First-principles data

| Crystal | System | Functional | Remark | Result |
|---|---|---|---|---|
| a-InGaZnO (In:Ga:Zn = 2:1:3) | In atom (bonded to 5 O; to 6 O without the defect; 3.76 Å from the defect) at an O vacancy (charge 0; the missing O was bonded to 1 In, 1 Ga and 2 Zn; nearest metals Zn at 1.7 Å, In at 1.7 Å, Ga at 2.0 Å, Zn at 2.4 Å and Zn at 3.5 Å) | HSE06 on r²SCAN geometries | such values missed their lab check, which had only other elements; a learned potential made the glass; it may ionize in a larger cell; includes a lasting rearrangement of the glass | quadrupole coupling constant C_Q of ¹¹⁵In 154 MHz |
| a-InGaZnO4 at a low density of 4.75 g/cm³ | In atom (bonded to 5 O; 3.96 Å from the defect) at interstitial H (charge -1; as H on metal; nearest metals Ga at 1.5 Å, Ga at 3.2 Å and In at 4.0 Å) | r2SCAN | such values missed their lab check, which had only other elements; a learned potential made the glass; usually not the lowest form at this charge | quadrupole coupling constant C_Q of ¹¹⁵In -201 MHz; asymmetry ηQ of the quadrupole coupling tensor 0.78 |
| a-InGaZnO (In:Ga:Zn = 3:1:1) | In atom (bonded to 6 O at 2.10 to 2.34 Å), sample 3, generated by quenching, no defect introduced | r2SCAN | such values missed their lab check, which had only other elements; a learned potential made the glass; the sign means little, as η is near 1 | quadrupole coupling constant C_Q of ¹¹⁵In -148 MHz; asymmetry ηQ of the quadrupole coupling tensor 0.94 |
| amorphous form of In2O3 | In atom (bonded to 6 O at 2.07 to 2.34 Å) (the lower in coupling of 2 such), sample 1, generated by quenching, no defect introduced | HSE06 on r²SCAN geometries | such values missed their lab check, which had only other elements; a learned potential made the glass | quadrupole coupling constant C_Q of ¹¹⁵In -149 MHz |
| a-InGaZnO (In:Ga:Zn = 3:1:2) | In atom (bonded to 5 O at 2.16 to 2.36 Å), sample 2, generated by quenching, no defect introduced | r2SCAN | such values missed their lab check, which had only other elements; a learned potential made the glass | quadrupole coupling constant C_Q of ¹¹⁵In 122 MHz; asymmetry ηQ of the quadrupole coupling tensor 0.48 |
| amorphous In-Zn oxide (In:Zn = 2:1) | In atom (neighbours O at 2.01, 2.06, 2.12, 2.25 and 2.29 Å; nearest metal Zn at 3.02 Å; 2.56 Å from the defect) at interstitial H (charge +1; as a hydroxyl; nearest metals Zn at 2.3 Å, In at 2.6 Å, In at 2.7 Å, In at 2.8 Å and In at 2.8 Å) | LAK on r²SCAN geometries | such values missed their lab check, which had only other elements; a learned potential made the glass | quadrupole coupling constant C_Q of ¹¹⁵In -285 MHz; asymmetry ηQ of the quadrupole coupling tensor 0.32 |
| amorphous In-Ga-Zn oxide (In:Ga:Zn = 2:1:1) | In atom (bonded to 6 O; 3.79 Å from the defect) at an O vacancy (charge 0; the missing O was bonded to 1 In and 2 Ga; nearest metals Ga at 1.6 Å, Ga at 1.6 Å, In at 2.1 Å, Zn at 3.2 Å and In at 3.2 Å) | LAK on r²SCAN geometries | such values missed their lab check, which had only other elements; a learned potential made the glass | quadrupole coupling constant C_Q of ¹¹⁵In -98 MHz |
| amorphous In-Ga mixed oxide with a molar In-to-Ga ratio of 1:1 | In atom (bonded to 5 O; to 6 O without the defect; 2.21 Å from the defect) at an O vacancy (charge 0; the missing O was bonded to 3 In and 1 Ga; nearest metals Ga at 1.8 Å, In at 1.8 Å, In at 2.2 Å, In at 2.5 Å and Ga at 3.3 Å) | HSE06 on r²SCAN geometries | such values missed their lab check, which had only other elements; a learned potential made the glass | quadrupole coupling constant C_Q of ¹¹⁵In -232 MHz |
| amorphous In-Zn oxide (In:Zn = 1:1) | In atom (bonded to 5 O at 2.07 to 2.27 Å), defect-free, quenched sample 1 | HSE06 on r²SCAN geometries | such values missed their lab check, which had only other elements; a learned potential made the glass | quadrupole coupling constant C_Q of ¹¹⁵In 399 MHz |
| amorphous In-Zn oxide (In:Zn = 1:2) | In atom (bonded to 5 O at 2.06 to 2.30 Å), defect-free, quenched sample 2 | r²SCAN with semicore states | such values missed their lab check, which had only other elements; a learned potential made the glass | quadrupole coupling constant C_Q of ¹¹⁵In -165 MHz |
| amorphous In-Ga mixed oxide with a molar In-to-Ga ratio of 3:1 | In atom (bonded to 6 O; 3.36 Å from the defect) at interstitial H (charge -1; as H on metal; nearest metals In at 1.9 Å, In at 2.0 Å, In at 3.2 Å, In at 3.4 Å and In at 3.5 Å) | LAK on r²SCAN geometries | such values missed their lab check, which had only other elements; a learned potential made the glass; usually not the lowest form at this charge | quadrupole coupling constant C_Q of ¹¹⁵In 306 MHz |
| amorphous In-Ga-Zn oxide (In:Ga:Zn = 2:2:1) | In atom (bonded to 5 O at 2.05 to 2.25 Å), defect-free, quenched sample 6 | r²SCAN with semicore states | such values missed their lab check, which had only other elements; a learned potential made the glass | quadrupole coupling constant C_Q of ¹¹⁵In 453 MHz |
| a-InGaZnO (In:Ga:Zn = 4:2:3) | In atom (bonded to 6 O; 3.75 Å from the defect) at an O vacancy (charge +2; the missing O was bonded to 1 In, 2 Ga and 1 Zn; nearest metals In at 2.2 Å, Ga at 2.2 Å, Ga at 2.4 Å, Zn at 3.1 Å and Ga at 3.2 Å) | HSE06 on r²SCAN geometries | such values missed their lab check, which had only other elements; a learned potential made the glass; the structure isn't a minimum in HSE06 | quadrupole coupling constant C_Q of ¹¹⁵In 167 MHz |
| a-InGaZnO (In:Ga:Zn = 2:1:2) | In atom (bonded to 6 O at 2.09 to 2.31 Å), sample 1, generated by quenching, no defect introduced | r2SCAN | such values missed their lab check, which had only other elements; a learned potential made the glass | quadrupole coupling constant C_Q of ¹¹⁵In 170 MHz; asymmetry ηQ of the quadrupole coupling tensor 0.33 |
| amorphous In-Ga-Zn oxide (In:Ga:Zn = 4:1:1) | In atom (neighbours O at 2.04, 2.07, 2.12, 2.17 and 2.18 Å; nearest metal Zn at 2.98 Å; 2.54 Å from the defect) at interstitial H (charge +1; as a hydroxyl; nearest metals Ga at 2.5 Å, In at 2.5 Å, In at 2.5 Å, Zn at 2.7 Å and In at 3.3 Å) | HSE06 on r²SCAN geometries | such values missed their lab check, which had only other elements; a learned potential made the glass | quadrupole coupling constant C_Q of ¹¹⁵In -83 MHz; asymmetry ηQ of the quadrupole coupling tensor 0.65 |